Computed values

Task: estimate the HSE06 result for NbV2Si [Ama2].
Answer: DOS near EF (about ±0.2 eV) 0.813 states/eV per atom